Calculated properties

According to PBEsol, a neutral I vacancy (6-fold site) in Cs2CuAuI6 in I4/mmm (30-atom cell, from the pure elements) has an E_f of 1.08 eV.
According to PET-OMAD-S+D3(BJ) (machine-learned potential), Al4SeS3Te2 in Cm, monoclinic has an E_form of -0.81 eV atom⁻¹.